DFT results

According to ωB97M-V/SMD//B3LYP-D4, the cleavage of the Si–Ge bond by aqueous F⁻ in the Si(OH)3-Ge(GeH3)3 cluster model of SiGe (microsolvated by 3 extra waters, 1 mol/L etchant, associative route) (remark: this method missed its lab check; the change with temperature is unreliable; ωB97M-V's barriers for Ge and SiGe are far above those from measured etch rates) has an activation free energy at 80 °C (largest rise from the reactants or any earlier minimum) of 50.4 kJ mol⁻¹ and a log10(k_Eyring/s⁻¹) per bond at 80 °C with 1 mol/L etchant of 5.4. At the ωB97M-V/SMD//B3LYP-D4 level, aqueous-phase scission of the yttrium–oxygen bond in YF2(H2O)-OY(OH)2(H2O) (a molecular model for Y2O3) by HCl (reactants plus 3 explicit H2O, preformed etchant complex conc. 1 M, incoming group attaches to the metal first) (remark: this method missed its lab check; the change with temperature is unreliable; the metal has fewer neighbors than in many solids, so may react far more easily than its film; the metal may hold too few waters; ωB97M-V's barriers on metals are below measured ones; forms with a further bridge, which can be much lower, were left out) shows an activation free energy at 80 °C (largest rise from the reactants or any earlier minimum) of 47.4 kJ mol⁻¹ and a log10 of the Eyring rate constant per bond (s⁻¹) at 80 °C and 1 M preassociated etchant of 5.9. According to ωB97M-V/SMD//B3LYP-D4, the rupture of the Si–N linkage of Si(NH2)(OH)2-N(SiH3)2, a molecular model of silicon nitride, by HF together with H3PO4 in aqueous medium (with 3 extra water molecules treated explicitly, 1 mol L⁻¹ preassembled etchant, via an associative pathway) (remark: this method missed its lab check; the change with temperature is unreliable; probably overstates the barrier, as another protonated group would leave first; ωB97M-V's Si-N barriers are far below those from measured etch rates) has an activation free energy at 80 °C (largest rise from the reactants or any earlier minimum) of 29.5 kJ mol⁻¹, a log10 of the Eyring rate constant per bond (s⁻¹) at 80 °C and 1 M preassociated etchant of 8.5, an activation free energy at 160 °C (largest rise from the reactants or any earlier minimum) of 32.2 kJ mol⁻¹ and a log10 of the Eyring rate constant per bond (s⁻¹) at 160 °C and 1 M preassociated etchant of 9.1. According to ωB97M-V/SMD//B3LYP-D4, the aqueous oxidation of the Si-Si bond of SiH2(OH)-SiF3 (a cluster model of silicon) by HO2⁻ (3 further explicit waters, etchant at 1 mol/L, multistep oxidation) (remark: this method missed its lab check; the change with temperature is unreliable; counts from a minimum that may not be reached) has an overall free-energy barrier ΔG‡ (80 °C, largest climb from the reactants or any earlier minimum, even an off-pathway one) of 66.3 kJ mol⁻¹ and a log10(k_Eyring/s⁻¹) per bond at 80 °C with 1 mol/L etchant of 3.1. According to ωB97M-V/SMD//B3LYP-D4, Ge-H bond oxidation by H2O2 with F⁻ ions in aqueous solution, GeH(SiH3)2-H cluster model of SiGe (one-step oxidation by 1 molar preassociated etchant with 3 added explicit waters) (remark: this method missed its lab check; the change with temperature is unreliable; B3LYP-D4 and ωB97M-V disagree, so the saddle may be misplaced; probably too high, as this functional overestimates saddles with a long O-O bond; ωB97M-V's barriers for Ge and SiGe are far above those from measured etch rates) has an activation free energy at 80 °C (largest rise from the reactants or any earlier minimum) of 170.7 kJ mol⁻¹ and a log10 of the Eyring rate constant per bond (s⁻¹) at 80 °C and 1 M preassociated etchant of -12.4. At the ωB97M-V/SMD//B3LYP-D4 level, aqueous-phase scission of the silicon–oxygen bond in Si(OH)2F-OSiH3 (a molecular model for SiO2) by H3PO4 (microsolvated by 6 extra waters, 1 mol/L etchant, associative route) (remark: this method missed its lab check; the change with temperature is unreliable) shows an activation free energy at 80 °C (largest rise from the reactants or any earlier minimum) of 75.2 kJ mol⁻¹, a log10(k_Eyring/s⁻¹) per bond at 80 °C with 1 mol/L etchant of 1.7, an activation free energy at 160 °C (largest rise from the reactants or any earlier minimum) of 92.9 kJ mol⁻¹ and a log10(k_Eyring/s⁻¹) per bond at 160 °C with 1 mol/L etchant of 1.8. At the ωB97M-V/SMD//B3LYP-D4 level, the aqueous cleavage of the Ge-Ge bond of GeH2-Ge on an edge of a ten-atom cage cut from germanium and capped with H, as on a (100) face (a cluster model of germanium) by HF (extra explicit H2O: 3, etchant: 1 mol/L, pathway: direct, no adduct) (remark: this method missed its lab check; the change with temperature is unreliable; ωB97M-V's barriers for Ge and SiGe are far above those from measured etch rates) shows an activation free energy at 80 °C (largest rise from the reactants or any earlier minimum) of 173.1 kJ mol⁻¹ and a log10(k_Eyring/s⁻¹) per bond at 80 °C with 1 mol/L etchant of -12.7. According to ωB97M-V/SMD//B3LYP-D4, cleavage of Hf-O in Hf(OH)3-OTi(OH)3 (cluster model for doped/mixed HfO2) by H3PO4, in water (3 additional explicit waters, etchant concentration 1 mol/L, via initial coordination of the entering group to the metal) (remark: this method missed its lab check; the change with temperature is unreliable; the metal has fewer neighbors than in many solids, so may react far more easily than its film; the metal may hold too few waters; ωB97M-V's barriers on metals are below measured ones; forms with a further bridge, which can be much lower, were left out) has an activation free energy at 80 °C (largest rise from the reactants or any earlier minimum) of 70.4 kJ mol⁻¹, a log10(k_Eyring/s⁻¹) per bond at 80 °C with 1 mol/L etchant of 2.5, an activation free energy at 160 °C (largest rise from the reactants or any earlier minimum) of 73.8 kJ mol⁻¹ and a log10(k_Eyring/s⁻¹) per bond at 160 °C with 1 mol/L etchant of 4.1. At the ωB97M-V/SMD//B3LYP-D4 level, the aqueous cleavage of the Si-O bond of Si(OH)2F-OSi(OH)3 (a cluster model of SiO2) by HF2⁻ (1 further explicit water, etchant at 1 mol/L, associative path) (remark: this method missed its lab check; the change with temperature is unreliable; with so few waters the barrier may be far off) shows an activation free energy at 80 °C (largest rise from the reactants or any earlier minimum) of 40.5 kJ mol⁻¹ and a log10(k_Eyring/s⁻¹) per bond at 80 °C with 1 mol/L etchant of 6.9. At the ωB97M-V/SMD//B3LYP-D4 level, aqueous-phase scission of the germanium–silicon bond in Ge(SiH3)(OH)2-SiH3 (a molecular model for SiGe) by HF (no added explicit waters, c(etchant) = 1 mol dm⁻³, adduct-free direct pathway) (remark: this method missed its lab check; the change with temperature is unreliable; ωB97M-V's barriers for Ge and SiGe are far above those from measured etch rates) shows an activation free energy at 80 °C (largest rise from the reactants or any earlier minimum) of 182.0 kJ mol⁻¹ and a log10(k_Eyring/s⁻¹) per bond at 80 °C with 1 mol/L etchant of -14.0. According to ωB97M-V/SMD//B3LYP-D4, the aqueous cleavage of the Sn-O bond of Sn(CH3)(OH)2-OSn(OH)2CH3 (a cluster model of a tin-oxo resist) by HF (3 further explicit waters, etchant at 1 mol/L, a path on which the metal first binds the new group) (remark: this method missed its lab check; the change with temperature is unreliable; the metal has fewer neighbors than in many solids, so may react far more easily than its film; the metal may hold too few waters; ωB97M-V's barriers on metals are below measured ones; forms with a further bridge, which can be much lower, were left out) has an activation free energy at 80 °C (largest rise from the reactants or any earlier minimum) of 26.0 kJ mol⁻¹ and a log10(k_Eyring/s⁻¹) per bond at 80 °C with 1 mol/L etchant of 9.0. According to ωB97M-V/SMD//B3LYP-D4, H3PO4-promoted hydrolytic cleavage of the Si–O bond of SiF3-OSi(NH2)3 (a cluster representing silicon oxynitride) in water (microsolvated by 3 extra waters, 1 mol/L etchant, associative route) (remark: this method missed its lab check; the change with temperature is unreliable; another of the molecules may react from a side branch more easily) has an overall free-energy barrier ΔG‡ (80 °C, largest climb from the reactants or any earlier minimum, even an off-pathway one) of 42.8 kJ mol⁻¹, a log10(k_Eyring/s⁻¹) per bond at 80 °C with 1 mol/L etchant of 6.5, an overall free-energy barrier ΔG‡ (160 °C, largest climb from the reactants or any earlier minimum, even an off-pathway one) of 45.4 kJ mol⁻¹ and a log10(k_Eyring/s⁻¹) per bond at 160 °C with 1 mol/L etchant of 7.5. According to ωB97M-V/SMD//B3LYP-D4, Si-Si oxidation in SiH2F-SiH3 (Si cluster model) by aqueous H2O2 + HF (one-step oxidation by 1 molar preassociated etchant with 3 added explicit waters) (remark: this method missed its lab check; the change with temperature is unreliable) has an activation free energy at 80 °C (largest rise from the reactants or any earlier minimum) of 85.9 kJ mol⁻¹ and a log10 of the Eyring rate constant per bond (s⁻¹) at 80 °C and 1 M preassociated etchant of 0.2. At the ωB97M-V/SMD//B3LYP-D4 level, aqueous Hf–N bond scission via acid hydrolysis with H3O⁺ in a Hf(OH)3-NHHf(OH)3 cluster representing the oxidized surface of hafnium nitride (reactants plus 3 explicit H2O, etchant conc. 1 M, hydrolysis route) (remark: this method missed its lab check; the change with temperature is unreliable; the vibrations don't confirm a saddle; the metal has fewer neighbors than in many solids, so may react far more easily than its film; the metal may hold too few waters; ωB97M-V's barriers on metals are below measured ones; forms with a further bridge, which can be much lower, were left out) shows an activation free energy at 80 °C (largest rise from the reactants or any earlier minimum) of 54.8 kJ mol⁻¹, a log10(k_Eyring/s⁻¹) per bond at 80 °C with 1 mol/L etchant of 4.8, an activation free energy at 160 °C (largest rise from the reactants or any earlier minimum) of 54.7 kJ mol⁻¹ and a log10(k_Eyring/s⁻¹) per bond at 160 °C with 1 mol/L etchant of 6.4. At the ωB97M-V/SMD//B3LYP-D4 level, the Ti–O cleavage reaction Ti(OH)3–OSi(OH)3 + HF + H3O⁺ in water (titanium silicate cluster model) (reactants plus 3 explicit H2O, preformed etchant complex conc. 1 M, incoming group attaches to the metal first) (remark: this method missed its lab check; the change with temperature is unreliable; the metal has fewer neighbors than in many solids, so may react far more easily than its film; the metal may hold too few waters; ωB97M-V's barriers on metals are below measured ones; forms with a further bridge, which can be much lower, were left out) shows an activation free energy at 80 °C (largest rise from the reactants or any earlier minimum) of 38.5 kJ mol⁻¹ and a log10 of the Eyring rate constant per bond (s⁻¹) at 80 °C and 1 M preassociated etchant of 7.2. According to ωB97M-V/SMD//B3LYP-D4, the oxidation of the Si–H bond in Si(OH)3-H by ClO⁻ in water (stepwise oxidative pathway, 1 M etchant, 3 added explicit waters) (remark: this method missed its lab check; the change with temperature is unreliable; only the oxidant's O transfer was searched, and its Cl transfer may be much faster) has an activation free energy at 80 °C (largest rise from the reactants or any earlier minimum) of 83.8 kJ mol⁻¹ and a log10(k_Eyring/s⁻¹) per bond at 80 °C with 1 mol/L etchant of 0.5.